Relaxed structures from a DFT study of a free-standing (111) film of 5 cation layers cut from polar orthorhombic (Pca21) HfO2; polar axis c, 1×2 cell, with 1 × (F⁻ added on the positive face and O replaced by F on the negative face) per 90 Å² cell

They can include metastable forms, forms that only their symmetry keeps from distorting, and reference structures, such as a clean host or a free molecule. Many lattices were held, and may come from another functional. Learned potentials proposed many of the starting structures, and made any amorphous part.

A film (2 F, 40 Hf and 79 O atoms), relaxed in r2SCAN+rVV10:
121
Lattice="7.1084 0 0 7.0753 12.638 0 0 0 29.2" pbc="T T F"
F 7.017 10.716 7.009
O 1.028 0.181 8.299
O 4.573 6.251 8.251
O 8.645 5.641 8.373
O 7.072 8.519 8.441
O 12.105 12.113 8.351
O 3.556 2.613 8.514
Hf 6.98 11.246 8.844
O 6.862 2.585 8.946
O 10.426 8.815 8.906
Hf 3.445 4.838 9.098
Hf 1.806 1.678 9.246
Hf 8.665 7.621 9.241
Hf 5.315 7.874 9.177
Hf 5.136 1.354 9.277
Hf 10.74 10.885 9.407
Hf 7.2 4.563 9.511
O 3.314 0.297 9.93
O 12.545 10.002 9.929
O 6.871 6.535 9.991
O 8.674 10.675 9.956
O 8.973 3.705 10.115
O 5.136 4.407 10.144
O 6.382 0.129 10.4
O 9.973 6.346 10.428
O 8.181 8.312 11.148
O 4.601 2.034 11.177
O 5.09 7.747 11.224
O 1.532 1.437 11.263
O 10.726 10.892 11.483
O 7.181 4.569 11.601
Hf 3.43 0.467 12.042
Hf 6.975 6.777 12.072
Hf 8.841 10.008 12.051
Hf 5.306 3.684 12.152
Hf 12.313 9.647 12.177
O 6.886 10.769 12.211
Hf 7.091 0.247 12.296
Hf 8.769 3.329 12.277
O 3.341 4.454 12.325
Hf 10.648 6.57 12.333
O 6.877 2.281 12.844
O 10.429 8.613 12.789
O 8.936 12.038 12.899
O 5.122 0.114 13.048
O 5.396 5.735 12.951
O 8.672 6.451 13.079
O 2.853 1.997 13.349
O 6.375 8.338 13.322
O 8.151 4.027 14.149
O 8.632 9.743 14.144
O 11.703 10.342 14.079
O 5.095 3.428 14.216
O 7.175 0.256 14.498
O 10.718 6.599 14.522
Hf 10.504 8.784 14.944
Hf 6.962 2.45 14.992
Hf 8.87 5.694 15.099
Hf 8.72 11.64 15.133
Hf 12.399 11.997 15.065
O 3.338 0.116 15.188
Hf 5.184 5.33 15.178
O 6.876 6.448 15.201
Hf 3.546 2.239 15.279
Hf 7.078 8.561 15.252
O 6.852 10.59 15.744
O 3.309 4.28 15.778
O 5.385 1.4 15.876
O 8.924 7.747 15.877
O 1.563 2.107 15.99
O 5.089 8.445 15.986
O 6.389 4.013 16.296
O 9.922 10.323 16.26
O 8.135 12.302 17.049
O 4.594 5.996 17.073
O 12.19 11.741 17.135
O 8.653 5.445 17.163
O 3.611 2.277 17.45
O 7.127 8.591 17.441
Hf 3.388 4.448 17.923
Hf 6.931 10.77 17.883
Hf 1.76 1.336 18.002
Hf 5.283 7.666 18.004
O 6.871 2.113 18.116
O 10.411 8.448 18.143
Hf 5.167 1.014 18.151
Hf 7.09 4.239 18.219
Hf 8.7 7.362 18.152
Hf 10.611 10.595 18.189
O 6.842 6.266 18.716
O 10.377 12.601 18.698
O 8.922 3.4 18.823
O 12.453 9.737 18.815
O 8.628 10.383 18.927
O 5.105 4.08 18.95
O 9.957 6.024 19.232
O 13.484 12.292 19.233
O 1.472 1.104 20.013
O 4.596 1.691 20.013
O 8.085 8.009 20.034
O 5.074 7.468 20.055
O 7.143 4.307 20.421
O 10.678 10.613 20.371
Hf 5.251 3.444 20.917
Hf 6.925 6.395 20.916
Hf 12.169 9.299 20.915
Hf 8.812 9.763 20.895
Hf 3.372 0.194 21.016
Hf 8.685 2.863 21.014
O 3.26 4.101 21.083
Hf 10.465 6.268 21.158
O 6.795 10.315 21.159
Hf 14.003 12.585 21.158
O 6.79 2.083 21.656
O 5.232 5.453 21.715
O 10.348 8.433 21.653
O 8.749 11.731 21.686
O 8.622 6.087 21.886
O 12.176 12.323 21.874
O 2.751 1.708 22.131
F 6.234 7.974 22.191
